Computed values

When a single Pd adatom on bare β-Mo2N(001) is calculated with rev-vdW-DF2, the shortest adatom–N bond length at the saddle point of the hop with the lowest activation energy is 2.11 Å, the transition-state height above the clean surface's topmost atom, for the lowest-barrier hop is 1.82 Å, the net atomic charge from Bader analysis at the saddle of the easiest hop is -0.20 e and the absolute Hirshfeld spin moment of the adatom at the saddle point of the easiest hop is 0.00 Bohr magnetons.